Calculated properties

According to r²SCAN+rVV10, H2O adsorbed on a full inhibitor layer of octylphosphonic acid (bound by OctPO3H2 → PC8H18O3* + ½ H2; 5.4 per nm²) on bare Cu(111) (1.48 nm² cell) (remark: includes a rearrangement of the surface) has an adsorption-induced dipole moment per cell, positive if its positive end points away from the surface of 0.09 e Å, a work function change upon adsorption of -0.11 eV, a ΔZPE for adsorption of 0.14 eV and a ΔS_ads^harm at 250 °C, 1 bar of -162 J/(mol K).
According to r²SCAN+rVV10, the reaction [C4H9S]* + LaCp3 → C5H5* + [C4H9S]La(C5H5)2 (LaCp3 = tris(cyclopentadienyl)lanthanum) at a full inhibitor layer of butanethiol (bound by BuSH + OH* → C4H9S* + H2O; 3.3 per nm²), less one molecule per cell, on amorphous HfO₂ film surface with an areal OH density of 6.7/nm² (1.19 nm² cell) (remark: not checked against measurements; one patch of a glass that a learned potential made) has an overall reaction energy, separated reactants to separated products of 2.04 eV.